DFT results

Compound; Symmetry; Case; Functional; Result
Sn3Ga; #221; using the Cu3Ga cell parameters; r2SCAN; bulk elastic modulus 808 GPa
AlAgF6; #148; -; r2SCAN; mean atomic volume 12 Å^3/atom
Ga4In3P5As2; #160; under biaxial strain of -3% in the (0001) plane; HSE06; computed min. direct gap 1.027 eV
ordered Cs0.5Na0.5O; #15; -; r2SCAN; heat of formation -1.1 eV/atom